Calculated properties

monoclinic Ba4AgGe (C2/c) by r2SCAN meta-GGA => plasma energy ħω_p 1.52 eV, rms electron group velocity at EF 2.40 ×10⁵ m/s, ρλ 55.8 ×10⁻¹⁶ Ω m², lowest Drude plasma frequency 0.91 eV, largest intraband plasma frequency 1.97 eV, ρλ product along the best axis 36.4 ×10⁻¹⁶ Ω m²
TaVCr4 (F-43m) by r2SCAN meta-GGA => plasma energy ħω_p 3.89 eV, rms electron group velocity at EF 2.67 ×10⁵ m/s, ρλ 9.59 ×10⁻¹⁶ Ω m²
rocksalt YbTe by r2SCAN+rVV10 => plasma energy ħω_p 1.24 eV, rms electron group velocity at EF 2.17 ×10⁵ m/s, ρλ 92.8 ×10⁻¹⁶ Ω m²
tetragonal NbV2Ir (P42/mmc) by r2SCAN meta-GGA => plasma energy ħω_p 3.91 eV, rms electron group velocity at EF 4.01 ×10⁵ m/s, ρλ 13.5 ×10⁻¹⁶ Ω m², lowest Drude plasma frequency 3.83 eV, largest intraband plasma frequency 4.06 eV, ρλ product along the best axis 13.0 ×10⁻¹⁶ Ω m²
monoclinic Ni4GaAl (C2/m) by r2SCAN meta-GGA => plasma energy ħω_p 5.34 eV, rms electron group velocity at EF 4.77 ×10⁵ m/s, ρλ 8.68 ×10⁻¹⁶ Ω m², lowest Drude plasma frequency 5.02 eV, largest intraband plasma frequency 5.67 eV, ρλ product along the best axis 7.72 ×10⁻¹⁶ Ω m²
Mg3Cu4Al2 (C2/m) by r2SCAN meta-GGA => plasma energy ħω_p 5.98 eV, rms electron group velocity at EF 9.26 ×10⁵ m/s, ρλ 13.5 ×10⁻¹⁶ Ω m², lowest Drude plasma frequency 4.82 eV, largest intraband plasma frequency 6.91 eV, ρλ product along the best axis 10.8 ×10⁻¹⁶ Ω m²
Li2Mg2NiPtIn2 (P-4m2) by r2SCAN meta-GGA => plasma energy ħω_p 6.67 eV, rms electron group velocity at EF 9.00 ×10⁵ m/s, ρλ 10.3 ×10⁻¹⁶ Ω m², lowest Drude plasma frequency 6.34 eV, largest intraband plasma frequency 6.83 eV, ρλ product along the best axis 9.82 ×10⁻¹⁶ Ω m²
rhombohedral YCmO4 (R-3m) by r2SCAN meta-GGA => plasma energy ħω_p 1.78 eV, rms electron group velocity at EF 1.47 ×10⁵ m/s, ρλ 25.1 ×10⁻¹⁶ Ω m², lowest Drude plasma frequency 1.27 eV, largest intraband plasma frequency 1.99 eV, ρλ product along the best axis 20.7 ×10⁻¹⁶ Ω m²
cubic Yb4Mg4Fe3H22 (P-43m) by r2SCAN meta-GGA => plasma energy ħω_p 0.47 eV, rms electron group velocity at EF 0.93 ×10⁵ m/s, ρλ 355 ×10⁻¹⁶ Ω m²
rhombohedral ZrTaMn4 (R3m) by r2SCAN meta-GGA => plasma energy ħω_p 3.02 eV, rms electron group velocity at EF 2.93 ×10⁵ m/s, ρλ 16.8 ×10⁻¹⁶ Ω m², lowest Drude plasma frequency 2.87 eV, largest intraband plasma frequency 3.29 eV, ρλ product along the best axis 15.0 ×10⁻¹⁶ Ω m²
tetragonal Ag6ZnSb (P4/mmm) by r2SCAN meta-GGA => plasma energy ħω_p 6.59 eV, rms electron group velocity at EF 9.78 ×10⁵ m/s, ρλ 11.5 ×10⁻¹⁶ Ω m², lowest Drude plasma frequency 6.46 eV, largest intraband plasma frequency 6.86 eV, ρλ product along the best axis 11.1 ×10⁻¹⁶ Ω m²
Ba12IrAg6 (R-3) by r2SCAN meta-GGA => plasma energy ħω_p 1.43 eV, rms electron group velocity at EF 2.31 ×10⁵ m/s, ρλ 59.8 ×10⁻¹⁶ Ω m², lowest Drude plasma frequency 1.31 eV, largest intraband plasma frequency 1.64 eV, ρλ product along the best axis 47.4 ×10⁻¹⁶ Ω m²
BaAu6Sn2 (P4/mmm) by r2SCAN meta-GGA => plasma energy ħω_p 4.65 eV, rms electron group velocity at EF 8.35 ×10⁵ m/s, ρλ 19.6 ×10⁻¹⁶ Ω m², lowest Drude plasma frequency 4.51 eV, largest intraband plasma frequency 4.71 eV, ρλ product along the best axis 19.0 ×10⁻¹⁶ Ω m²
orthorhombic Zr3NiN (Cmcm) by r2SCAN meta-GGA => plasma energy ħω_p 3.30 eV, rms electron group velocity at EF 3.82 ×10⁵ m/s, ρλ 17.7 ×10⁻¹⁶ Ω m², lowest Drude plasma frequency 2.76 eV, largest intraband plasma frequency 3.66 eV, ρλ product along the best axis 14.8 ×10⁻¹⁶ Ω m²
orthorhombic La3ZnO (Cmcm) by r2SCAN+rVV10 => plasma energy ħω_p 2.88 eV, rms electron group velocity at EF 3.45 ×10⁵ m/s, ρλ 21.2 ×10⁻¹⁶ Ω m², lowest Drude plasma frequency 2.59 eV, largest intraband plasma frequency 3.23 eV, ρλ product along the best axis 17.2 ×10⁻¹⁶ Ω m²
cubic CaMgAgIn (F-43m) by r2SCAN meta-GGA => plasma energy ħω_p 5.73 eV, rms electron group velocity at EF 7.60 ×10⁵ m/s, ρλ 12.5 ×10⁻¹⁶ Ω m²
La5In4Ga (P4/mmm) by r2SCAN meta-GGA => plasma energy ħω_p 3.05 eV, rms electron group velocity at EF 4.87 ×10⁵ m/s, ρλ 34.1 ×10⁻¹⁶ Ω m², lowest Drude plasma frequency 2.77 eV, largest intraband plasma frequency 3.18 eV, ρλ product along the best axis 30.4 ×10⁻¹⁶ Ω m²
orthorhombic SrCa5Mg2 (Immm) by r2SCAN meta-GGA => plasma energy ħω_p 3.06 eV, rms electron group velocity at EF 3.59 ×10⁵ m/s, ρλ 21.1 ×10⁻¹⁶ Ω m², lowest Drude plasma frequency 2.99 eV, largest intraband plasma frequency 3.15 eV, ρλ product along the best axis 20.0 ×10⁻¹⁶ Ω m²
tetragonal HfSiSe (P4/nmm) by r2SCAN meta-GGA => plasma energy ħω_p 3.45 eV, rms electron group velocity at EF 7.45 ×10⁵ m/s, ρλ 33.4 ×10⁻¹⁶ Ω m², lowest Drude plasma frequency 1.24 eV, largest intraband plasma frequency 4.13 eV, ρλ product along the best axis 23.9 ×10⁻¹⁶ Ω m²
orthorhombic TaCuSi (Pnma) by r2SCAN meta-GGA => plasma energy ħω_p 2.16 eV, rms electron group velocity at EF 5.38 ×10⁵ m/s, ρλ 58.7 ×10⁻¹⁶ Ω m², lowest Drude plasma frequency 2.04 eV, largest intraband plasma frequency 2.34 eV, ρλ product along the best axis 52.0 ×10⁻¹⁶ Ω m²
monoclinic Ca4Pd3 (C2/c) by r2SCAN meta-GGA => plasma energy ħω_p 3.08 eV, rms electron group velocity at EF 4.47 ×10⁵ m/s, ρλ 25.2 ×10⁻¹⁶ Ω m², lowest Drude plasma frequency 2.66 eV, largest intraband plasma frequency 3.64 eV, ρλ product along the best axis 17.9 ×10⁻¹⁶ Ω m²
tetragonal Y2FeNiC (P4/mmm) by r2SCAN meta-GGA => plasma energy ħω_p 3.12 eV, rms electron group velocity at EF 3.52 ×10⁵ m/s, ρλ 19.0 ×10⁻¹⁶ Ω m², lowest Drude plasma frequency 2.21 eV, largest intraband plasma frequency 4.41 eV, ρλ product along the best axis 10.2 ×10⁻¹⁶ Ω m²
AgIn3 (Pm-3m) by r2SCAN meta-GGA => plasma energy ħω_p 6.71 eV, rms electron group velocity at EF 11.1 ×10⁵ m/s, ρλ 12.8 ×10⁻¹⁶ Ω m²
orthorhombic La4PtN2 (Cmcm) by r2SCAN meta-GGA => plasma energy ħω_p 2.76 eV, rms electron group velocity at EF 3.11 ×10⁵ m/s, ρλ 21.5 ×10⁻¹⁶ Ω m², lowest Drude plasma frequency 2.36 eV, largest intraband plasma frequency 3.34 eV, ρλ product along the best axis 15.9 ×10⁻¹⁶ Ω m²
Sr3La3ScTe8 (R-3m) by r2SCAN+rVV10 => plasma energy ħω_p 2.50 eV, rms electron group velocity at EF 4.89 ×10⁵ m/s, ρλ 39.0 ×10⁻¹⁶ Ω m², lowest Drude plasma frequency 2.39 eV, largest intraband plasma frequency 2.55 eV, ρλ product along the best axis 38.1 ×10⁻¹⁶ Ω m²
orthorhombic Ti4VRu3 (Pmmm) by r2SCAN meta-GGA => plasma energy ħω_p 3.40 eV, rms electron group velocity at EF 3.80 ×10⁵ m/s, ρλ 19.5 ×10⁻¹⁶ Ω m², lowest Drude plasma frequency 3.22 eV, largest intraband plasma frequency 3.62 eV, ρλ product along the best axis 16.5 ×10⁻¹⁶ Ω m²
triclinic Ni7(PO4)6 (P-1) by r2SCAN+U => plasma energy ħω_p 0.94 eV, rms electron group velocity at EF 1.18 ×10⁵ m/s, ρλ 71.3 ×10⁻¹⁶ Ω m², lowest Drude plasma frequency 0.58 eV, largest intraband plasma frequency 1.30 eV, ρλ product along the best axis 40.5 ×10⁻¹⁶ Ω m²
tetragonal VRh4Zn2Sn (P4/mmm) by r2SCAN meta-GGA => plasma energy ħω_p 1.90 eV, rms electron group velocity at EF 2.86 ×10⁵ m/s, ρλ 43.7 ×10⁻¹⁶ Ω m², lowest Drude plasma frequency 1.85 eV, largest intraband plasma frequency 1.93 eV, ρλ product along the best axis 39.5 ×10⁻¹⁶ Ω m²
Y2Pt4GeSi3 (P-4m2) by r2SCAN meta-GGA => plasma energy ħω_p 4.92 eV, rms electron group velocity at EF 5.94 ×10⁵ m/s, ρλ 12.7 ×10⁻¹⁶ Ω m², lowest Drude plasma frequency 3.47 eV, largest intraband plasma frequency 5.51 eV, ρλ product along the best axis 10.3 ×10⁻¹⁶ Ω m²
La3Ag2 (I4/mmm) by r2SCAN meta-GGA => plasma energy ħω_p 3.34 eV, rms electron group velocity at EF 3.75 ×10⁵ m/s, ρλ 17.5 ×10⁻¹⁶ Ω m², lowest Drude plasma frequency 1.53 eV, largest intraband plasma frequency 3.95 eV, ρλ product along the best axis 12.5 ×10⁻¹⁶ Ω m²
Hf6Ga2Al (P-62m) by r2SCAN meta-GGA => plasma energy ħω_p 3.34 eV, rms electron group velocity at EF 3.40 ×10⁵ m/s, ρλ 15.8 ×10⁻¹⁶ Ω m², lowest Drude plasma frequency 1.91 eV, largest intraband plasma frequency 5.12 eV, ρλ product along the best axis 6.79 ×10⁻¹⁶ Ω m²
monoclinic Ti4VFe (C2/m) by r2SCAN meta-GGA => plasma energy ħω_p 2.79 eV, rms electron group velocity at EF 2.40 ×10⁵ m/s, ρλ 16.2 ×10⁻¹⁶ Ω m², lowest Drude plasma frequency 2.21 eV, largest intraband plasma frequency 3.24 eV, ρλ product along the best axis 11.9 ×10⁻¹⁶ Ω m²